First-principles data

1. freestanding (111)-oriented HfO2 thin film 6 cation layers thick, cut from the ferroelectric orthorhombic Pca2_1 phase, polar axis c, with 1 × (OH⁻ added on the positive face and H⁺ added on the negative face), doped with 2 La for Hf and 1 O vacancy per 45 Å² cell, dopants in the outermost cation layer at the polarization's positive face: r2SCAN+rVV10 (remark: this method missed its lab check) ΔE_seg referenced to the film's central layers (negative if exothermic) -1.594 eV per La